{"formula": "monoclinic hafnium(IV) oxide", "case": "H_i–N_O complex, lowest-energy structure taken separately for each charge", "xc": "DD-r²SCAN", "remark": "not checked against measurements", "transition level above valence band (+2/0) [eV]": 1.94, "pressure coefficient of the transition level's height above the valence band (+2/0) [meV/GPa]": -4, "pressure coefficient of the transition level's depth below the conduction band (+2/0) [meV/GPa]": 12}
{"formula": "indium gallium zinc oxide", "sg": "P2/m, no. 10", "case": "O_i–H_i complex, no cation disorder, net spin moment per supercell 1 μB in charge state 0 and 0 μB in charge state -1", "xc": "HISS", "remark": "one charge is never the lowest (negative U); this method missed its lab check", "transition level above valence band (0/-1) [eV]": 1.87, "transition level below conduction band (0/-1) [eV]": 2.17}
{"formula": "zinc-blende AlAs", "sg": "F-43m", "case": "interstitial Ni", "xc": "DFT-HSE06", "remark": "a lower state may be missing; less sure for a partly filled d or f shell; this method missed its lab check", "transition level above valence band (+1/0) [eV]": 0.96, "transition level below conduction band (+1/0) [eV]": 1.13}
{"formula": "sinoite (disilicon dinitride oxide)", "case": "Hf_Si", "xc": "G₀W₀@r²SCAN + r²SCAN relaxation energies", "remark": "spin-orbit coupling matters here, and is left out; less sure for a partly filled d or f shell; the host's gap may be too narrow; not converged with the cell's size; not checked against measurements", "transition level above valence band (0/-2) [eV]": 6.00}
{"formula": "alpha-gallium sesquioxide", "sg": "R-3c, no. 167", "case": "Na_Ga", "xc": "DFT-HSE06", "remark": "the host's gap may be too narrow", "transition level above valence band (+4/+2) [eV]": 0.41, "transition level below conduction band (+4/+2) [eV]": 4.23}
{"formula": "ordered Hf0.5Zr0.5O2", "sg": "P-1, no. 2", "case": "Si_Hf, ordered alloy", "xc": "DD-RSH-CAM", "remark": "the carriers may be the host's own; a charge may not be stable", "transition level above valence band (+4/+2) [eV]": 1.24, "transition level below conduction band (+4/+2) [eV]": 5.28, "transition level above valence band (+2/0) [eV]": 1.97, "transition level below conduction band (+2/0) [eV]": 4.54}
{"formula": "an adatom of Se on free-standing monolayer GeSe (puckered)", "xc": "DFT-HSE06", "remark": "an unsure charge correction; such values missed their lab check", "transition level above valence band (0/-2) [eV]": 1.61, "transition level below conduction band (0/-2) [eV]": 0.30, "transition level relative to the vacuum level (0/-2) [eV]": -3.51}
{"formula": "alpha-quartz silicon(IV) oxide", "case": "C_O, total spin moment of 1 μB in the +1 charge state and 2 μB in the 0 charge state, with a metastable structure in the +1 charge state", "xc": "DFT-HSE06", "remark": "one charge is never the lowest (negative U)", "transition level above valence band (+1/0) [eV]": 1.41, "transition level below conduction band (+1/0) [eV]": 6.41}